- NiZrSe2 [P2/m]: r2SCAN meta-GGA electronic density of states at the Fermi level N(EF) 0.11 per eV per atom
- MgPd5Sb [P4/mmm]: r2SCAN meta-GGA electronic density of states at the Fermi level N(EF) 0.25 per eV per atom
- Rh2HfAl [P4/mmm]: r2SCAN meta-GGA electronic density of states at the Fermi level N(EF) 0.41 per eV per atom
- WNi2Pt [Pnma]: r2SCAN meta-GGA electronic density of states at the Fermi level N(EF) 0.59 per eV per atom
- Sr2Ni7P4 [Pmn2_1]: r2SCAN meta-GGA electronic density of states at the Fermi level N(EF) 0.59 per eV per atom
- La2Rh3PdSb4 [P-4m2]: r2SCAN meta-GGA electronic density of states at the Fermi level N(EF) 0.58 per eV per atom
- Y4Fe3Ga16 [P4/mmm]: r2SCAN meta-GGA electronic density of states at the Fermi level N(EF) 0.31 per eV per atom
- Ti9Te16 [P2/m]: r²SCAN+rVV10 electronic density of states at the Fermi level N(EF) 0.51 per eV per atom
- La2Pd2Si [Immm]: r2SCAN meta-GGA electronic density of states at the Fermi level N(EF) 0.30 per eV per atom
- HgBiAs [R3m]: r²SCAN+rVV10 electronic density of states at the Fermi level N(EF) 0.17 per eV per atom
- MnPd4Au2 [P1]: r2SCAN meta-GGA electronic density of states at the Fermi level N(EF) 0.41 per eV per atom
- Pd4Cu2Ga [P1]: r2SCAN meta-GGA electronic density of states at the Fermi level N(EF) 0.37 per eV per atom
- CrRh4ZnGa2 [P4/mmm]: r2SCAN meta-GGA electronic density of states at the Fermi level N(EF) 0.62 per eV per atom
- Ba2CaBiO6 [R-3]: r2SCAN meta-GGA electronic density of states at the Fermi level N(EF) 0.60 per eV per atom
- AgIn2Te4 [I-4]: r²SCAN+rVV10 electronic density of states at the Fermi level N(EF) 0.62 per eV per atom
- La3Mg3Ni2 [C2/m]: r2SCAN meta-GGA electronic density of states at the Fermi level N(EF) 0.72 per eV per atom
- Ca2Pd6As [R-3m]: r2SCAN meta-GGA electronic density of states at the Fermi level N(EF) 0.27 per eV per atom
- ZrNb2Ir [F-43m]: r2SCAN meta-GGA electronic density of states at the Fermi level N(EF) 0.68 per eV per atom
- SnBiAs2 [R3m]: r²SCAN+rVV10 electronic density of states at the Fermi level N(EF) 0.51 per eV per atom
- CaCu2Al5 [Immm]: r2SCAN meta-GGA electronic density of states at the Fermi level N(EF) 0.25 per eV per atom
- HgSn3SbAs [P2_1/m]: r²SCAN+rVV10 electronic density of states at the Fermi level N(EF) 0.40 per eV per atom
- YAuZn [P-62m]: r2SCAN meta-GGA electronic density of states at the Fermi level N(EF) 0.63 per eV per atom
- CaAgO2 [Pmma]: r2SCAN meta-GGA electronic density of states at the Fermi level N(EF) 0.22 per eV per atom
- IrSe2 [Pnma]: r2SCAN meta-GGA electronic density of states at the Fermi level N(EF) 0.25 per eV per atom